Calculated properties

When TiSi (Pnma) is measured, the formation enthalpy is -164.6 kJ/mol (298 K). SevenNet-l3i5 (machine-learned potential) predicts that FeB-type titanium monosilicide in Pnma, No. 62 has an E_f of -0.8 eV per atom.
PET-OMat-S+D3(BJ) (machine-learned potential) predicts that CsYCdTe3 in Cmcm, No. 63 has an E_f of -1.1 eV per atom.
r²SCAN gives TlAlPAs in P3m1, No. 156 (remark: doubtful: it includes the strain energy of another functional's geometry) an E_f of -0.2 eV per atom.
PBE+D3 gives Ga2TeSe in P3m1 an E_f of -0.5 eV per atom.
GGA-PBE predicts that HfZr5N6 in C2/m, No. 12 has an E_f of -1.8 eV per atom.
GGA-PBE gives Li2AgSb in Cmcm, No. 63 an E_f of -0.4 eV per atom.
GGA-PBE predicts that ordered Sn0.5Ge0.5Se in R3m, No. 160 has an E_f of -0.3 eV per atom.
r2SCAN+SOC predicts that W2MoGe2Si4 in Fmm2, No. 42 (remark: doubtful: it includes the strain energy of another functional's geometry) has an E_f of -0.2 eV per atom.
r²SCAN gives ordered Si0.5Ge0.5O2 in I41md, No. 109 an E_f of -2.4 eV per atom.
r²SCAN gives RuCoIrNiSi8 in P2/m an E_f of -0.4 eV per atom.
PET-OMat-S (machine-learned potential) gives OsFeNi2B4 in Pm, No. 6 an E_f of -0.2 eV per atom.
As measured, TiO2 (tetragonal (γ)) has a formation enthalpy of -944 kJ/mol (298 K). MACE-MPA-0 (machine-learned potential) predicts that titanium dioxide in P3121, No. 152 has an E_f of -3.2 eV per atom.
revTPSS predicts that Mn2AgAl in P4/mmm, No. 123 (remark: not the ground state; doubtful: it includes the strain energy of another functional's geometry) has an E_f of 0.1 eV per atom.
GGA-PBEsol gives TiWCr2C2 in P4mm, No. 99 an E_f of -0.3 eV per atom.
GGA-PBE gives TiW3 in Fm-3m, No. 225 (remark: doubtful: it includes the strain energy of another functional's geometry) an E_f of -0.1 eV per atom.
LDA predicts that ordered In0.6Ga0.4P0.8As0.2 in Imm2, No. 44 (remark: doubtful: it includes the strain energy of another functional's geometry) has an E_f of -0.3 eV per atom.
PBE+D3 gives Ag3AuAs4O12 in C2 (remark: doubtful: it includes the strain energy of another functional's geometry) an E_f of -0.8 eV per atom.
MACE-MPA-0+D3(BJ) (machine-learned potential) predicts that HfZr2TiO8 in C222 has an E_f of -3.5 eV per atom.
LDA gives a 2D form of ordered W0.5Mo0.5STe in Pm, No. 6 (1 layer thick) (remark: doubtful: it includes the strain energy of another functional's geometry) an E_f of -0.6 eV per atom.
GGA-PBE predicts that VTaC2 in R-3m, No. 166 has an E_f of -0.6 eV per atom.
r²SCAN gives Zr2Sc4VTe2 in Amm2, No. 38 an E_f of -0.6 eV per atom.
GGA-PBE predicts that TiNbAlC in P-6m2, No. 187 (remark: doubtful: it includes the strain energy of another functional's geometry) has an E_f of -0.7 eV per atom.
GGA-PBE gives ordered Zr0.5Ti0.5Si in Pmn21, No. 31 (remark: doubtful: it includes the strain energy of another functional's geometry) an E_f of -0.8 eV per atom.
GGA-PBEsol gives Pt2Pd6SiGe7 in Cm an E_f of -0.5 eV per atom.